First-principles data

According to DFT (r2SCAN), AgAuMgLa (space group R3m, no. 160) has a mean atomic volume of 23.7 Å^3/atom.
At the WC level, ZrTa5CN2 (space group P3m1, no. 156) shows a N(E) within ~0.2 eV of EF of 0.380 states/eV per atom.